DFT results

Pt-site Pd in rhombohedral intermetallic MgPt2Zn2Ga2 (space group R-3m) (1 in 8) was studied in r²SCAN, where its density of states within about 0.4 eV of the Fermi level equals 0.248 states/eV per atom. tetragonal intermetallic MnCrPt6 (space group P4/mmm) was studied in HSE, where its density of states within about 0.4 eV of the Fermi level equals 0.578 states/eV per atom, its spin polarisation near the Fermi level equals 25.91 % and its largest spin moment on one atom equals 4.319 μB. O-site As in B1 CdO (12.5% As) was studied in GGA-PBEsol, where its density of states within about 0.4 eV of the Fermi level equals 0.277 states/eV per atom. Within GGA-PBEsol, Nb-site vanadium in trigonal intermetallic HfTaNb (space group P3m1) (1 in 9) is found to have a density of states within about 0.4 eV of the Fermi level of 1.269 states/eV per atom. Within HISS+SOC, trigonal TiSi2 (titanium silicide) (space group P3_212) is found to have a density of states within about 0.4 eV of the Fermi level of 0.289 states/eV per atom. Within GGA-PBEsol, the neutral W vacancy in orthorhombic intermetallic TiNbWRu (space group Pmmm) (32-atom cell) is found to have a density of states within about 0.4 eV of the Fermi level of 0.668 states/eV per atom. trigonal HfPd2Te6 (hafnium palladium telluride) (space group P-3m1) was studied in r²SCAN+D3(BJ)-ATM, where its density of states within about 0.4 eV of the Fermi level equals 0.467 states/eV per atom. MgPtAl5 (space group P4/mmm) was studied in GGA-PBEsol, where its density of states within about 0.4 eV of the Fermi level equals 0.340 states/eV per atom.